SnGe2Si2 in R3m was studied in GGA-PBE, where its lattice constant a equals 4.113 Å and its c lattice constant equals 50.49 Å.

Pb2SbAs3O12 in P312 was studied in LDA, where its me* equals 0.37 m₀.

Within GGA-PBE, the (110) facet of Fe2CoNi in P4/mmm (6.1 Å film) is found to have a calculated band gap of 0.00 eV.

Within r²SCAN, a neutral Al-site vacancy in w-AlN (under +2.4% of biaxial strain in the (0001) plane, 48-atom cell) is found to have a calculated largest energy gap near the Fermi level of 2.943 eV and a calculated energy gap between occupied and unoccupied states of 0.845 eV. In the lab, undoped AlN (2H, P63mc) shows a band gap of 6.2 eV (300 K).

Ge at the P position in In4NP2Sb in P-4m2 (1 in 8) was studied in WC, where its density of states N(E) averaged over approximately EF ± 0.4 eV equals 0.147 states/eV per atom.

Within GGA-PBE, Na3LiAl4O8 in C2 is found to have a volume of 12.5 Å^3/atom.

GaAl2AsSb2 in P3m1 was studied in GGA-PBE, where its B0 equals 52 GPa.

Within GGA-PBEsol, a sheet of MgSn2GeO4 is found to have a formation energy of -1.44 eV atom⁻¹.

The (010) facet of Sc3Al2N5 in Immm (4.4 Å film) was studied in MACE-MPA-0 (machine-learned potential), where its surface formation energy equals 0.91 J/m².

A sheet of CuGaBr4 in P2/m (2 layers) was studied in LDA, where its calculated Eg^dir equals 0.354 eV.

Within PBEsol+U, TaW2Mo2N5 in P3m1 is found to have a density of states N(E) averaged over approximately EF ± 0.4 eV of 0.477 states/eV per atom.

Within GGA-PBE, As at the Sn position (next to 3 Au and 3 Cu) in Au3CuSn4 in P-3m1 (1 in 16) is found to have a lattice constant a of 4.352 Å, a c lattice constant of 10.99 Å, a mean dopant-site bond length (CN = 6) of 2.761 Å and a relative variation of the volume per atom of -0.645 %.

Within r2SCANh, a neutral Na-site vacancy in NaNCO in R3m (52-atom cell) is found to have a calculated largest energy gap near the Fermi level of 5.527 eV, a calculated energy gap between occupied and unoccupied states of 0.000 eV, a net spin magnetic moment per cell of 1 μ_B and a maximum site-projected spin moment of 0.045 μ_B.

Within GGA-PBE, the (010) facet of HfTiO4 in Pc (15.0 Å film) is found to have a CBM depth below vacuum of 4.34 eV.

The (001) facet of SnGeO4 in P-421m (12.2 Å film) was studied in RPBE+D3, where its calculated band gap equals 0.21 eV.

The (110) facet of thortveitite-type Mg2As2O7 (5.2 Å film) was studied in r²SCAN (remark: doubtful: the cells may differ in a second way, such as a distortion that only some of them made, so their differences needn't come from the stated change), where its surface formation energy equals 0.69 J/m².

Within GGA-PBE, the (110) facet of PbSn4SeTe4 in I4mm (6.4 Å film) is found to have a surface formation energy of 0.06 J/m².

Mg2SiGeO6 in R3 was studied in GGA-PBE, where its average electronic part of the relative permittivity equals 3.409, its mean long-wavelength refractive index equals 1.846 and its optical birefringence (extraordinary minus ordinary) equals -0.082.

The (111) surface of antifluorite Li2S in Fm-3m (6.6 Å film) was studied in GGA-PBEsol, where its mean nearest-neighbour distance equals 2.432 Å, its slab thickness d between the centres of the outermost atoms equals 4.659 Å and its minimum atomic pair distance r_min equals 2.415 Å.

Rb at the Ag position in AgCrSe2 in R3m (1 in 7) was studied in r²SCAN, where its substitution energy equals -1.17 eV.

A neutral In-site vacancy (site 3 of 3) in In3GaO6 in R3 (40-atom cell, from the pure elements) was studied in PET-OMat-S (machine-learned potential), where its formation energy E_f equals 8.10 eV.

Within r2SCANh, GaScAl2O6 in P21/c is found to have a calculated band gap of 4.13 eV.

A neutral O-site vacancy (site 1 of 2) in MgZnSn2O6 in R3 (40-atom cell, from the pure elements) was studied in GGA-PBEsol, where its formation energy E_f equals 4.03 eV.

Within GGA-PBE, C at the N position (next to 3 Al and 1 In) in ScInAl2N4 in Pm (1 in 16) is found to have a substitution energy of 3.71 eV.